The reaction Ru(tmm)(CO)3 → Ru(tmm)(CO)2* + CO (Ru(tmm)(CO)3 = tricarbonyl(trimethylenemethane)ruthenium) at a full inhibitor layer of (3-aminopropyl)triethoxysilane (bound by APTES + H* → SiC7H18NO2* + C2H6O; 1.4 per nm²) on amorphous SiO2 surface bearing 4.1 OH groups per nm² (cell footprint 1.45 nm²) was studied in ωB97M-V//r2SCAN+rVV10 (remark: not checked against measurements; from a constrained structure, not a true saddle; one patch of a glass that a learned potential made; the slab has a lower form), where its TS energy relative to separated reactants equals 1.27 eV, its barrier height measured from the adsorbed state equals 1.93 eV and its inhibitor-induced shift in transition-state energy (inhibited minus uninhibited surface, each at its best site) equals 0.43 eV.

Within r2SCAN on r2SCAN+rVV10 geometries, a C atom (in C4H10Al; bonded to 2 H, C and Al) of reacted AlEt3 (split into C4H10Al (on Ni) and C2H5 (on Si)) on bare, unpassivated NiSi(010) (space group No. 62, Pnma setting, b shortest) (adsorbed at a surface density of 0.89 × 10¹⁴ per cm²) (remark: the thin slab distorts; the surface is metastable, as it has a lower form; other products may be lower) is found to have a ground-state Bader charge of C of -0.65 e, an atoms-in-molecules (AIM) charge on C with the core vacancy present and its charge counted of -1.31 e and an adsorbate Bader electron gain in the core-hole state (overstates charge transfer) of 0.59.

single Cs atom on free-standing pristine h-BN monolayer (at the top of the penetration barrier) was studied in r2SCAN+rVV10, where its atom-to-midplane distance of the sheet equals 0.11 Å, its net Bader charge of Cs equals 0.77 e, its m_Hirshfeld(Cs) equals 0.12 Bohr magnetons, its spin moment of the whole cell (N↑ − N↓) equals 1 Bohr magnetons, its minimum Cs–B distance equals 2.43 Å and its minimum Cs–N distance equals 2.49 Å.

the first intermediate in the aqueous cleavage of the Al-N bond of Al(OH)2(H2O)-NHAl(OH)2(H2O) (a cluster model of AlN) by HF2⁻ with NH4⁺ (3 further explicit waters, etchant at 1 mol/L, its parts already together, a path on which the metal first binds the new group; at this point: with the bond whole and a new group other than water on the metal) was studied in B3LYP-D4/C-PCM, where its Al–N_LG distance (LG: leaving group) equals 1.929 Å, its Al-F bond length (entering group) equals 1.810 Å and its angle θ between the newly formed bond and the bond to the leaving group (LG) equals 93 degrees.